DFT results

DFT-r2SCAN run on amorphous Ga-Zn mixed oxide with a molar Ga-to-Zn ratio of 2:1, Ga atom (bonded to 4 O; 3.78 Å from the defect) at interstitial H (charge -1; as a hydroxyl; nearest metals Ga at 2.3 Å, Zn at 2.4 Å, Ga at 2.5 Å, Ga at 2.5 Å and Zn at 2.7 Å) (remark: such values missed their lab check; a learned potential made the glass; metals trap two of the electrons; includes a lasting rearrangement of the glass) finished: quadrupole coupling C_Q of ⁷¹Ga = 16.8 MHz, field-gradient asymmetry η = 0.31
r²SCAN+rVV10 on rev-vdW-DF2 geometries run on clean θ-TaN(0001) slab terminated in Ta, ordered monolayer of the thiol C8H18S (R-SH → RS* + ½ H2, R = octyl) (remark: not checked against measurements; the uncoated surface has a lower, rebuilt form; a small difference, which magnifies errors) finished: reaction energy per added molecule (on going from 3.84 to 4.48 per nm², negative if favourable) = -4.1 eV, reaction energy per added molecule (on going from 4.48 to 5.38 per nm², negative if favourable) = -1.7 eV